NiSi2 (space group I4/mcm, #140); r²SCAN; enthalpy of formation: -0.15 eV per atom; vs experiment: NiSi2 (Fm-3m): formation enthalpy = -94.2 kJ/mol (298 K)
MoCrAl (110) surface (space group I4mm, #107), 4.3 Å slab; GGA-PBEsol (remark: doubtful); work function: 4.79 eV
HfNbCN (space group R3m, #160), Mo at the Hf position (MoHf), 1 in every 7 substituted; LDA; substitution energy E_sub: 2.72 eV
ordered AlAs0.5P0.25Sb0.25 (space group Pm, #6); GGA-PBE (remark: doubtful); average ε_∞: 10.05; long-wavelength index of refraction (isotropic average): 3.170
Sb2Te3 (space group R-3m), sheet, 1 layer; LDA; energy of cleavage: 0.33 J/m²
InGaAl2SbAs3 (space group Pm), Te substituting for Sb, 1 in 4; PET-OMAD-S (machine-learned potential); substitution energy E_sub: -0.51 eV
SnCu, film, in (10-10) orientation,, ≈11 Å thick, Sn → Pt substitution at the outermost Sn sites; LDA; work function: 4.37 eV
Al2PN (space group P-4m2, #115); HSE; calculated bandgap: 0.00 eV
wolframite-type ScTaO4; HSE03; calculated direct band gap: 5.544 eV
Zn3SSeTe (space group P3m1, #156); MACE-MPA-0 (machine-learned potential); C44: 18.99 GPa
ordered Sc0.25In0.75N (space group P-43m, #215); PBE0; calculated bandgap: 2.66 eV
Fe5Co2Ni3 (space group P4/mmm, #123); GGA-PBEsol; lattice parameter a: 2.478 Å; c lattice constant: 17.54 Å